Simulation summary

Crystal	Case	Functional	Remark	b(⁹¹Zr) (axial hf coupling, A∥ = a + 2b) [MHz]
m-ZrO2	Os_{Zr} center, charge -1, spin 1/2, about C1 symmetry, nucleus: Zr with 7 O at 2.06 to 2.26 Å, 3.19 Å from the atom with the most spin	PBEsol on HSE06 geometries	hardly checked against measurements for such a metal; the isotropic part lacks core polarization	-0.87